Computed values

Compound  Theory  Ionisation energy [eV]  Electron affinity [eV]
F on diamond (111) at −2% strain  Ours   (r2SCAN)  7.92  3.53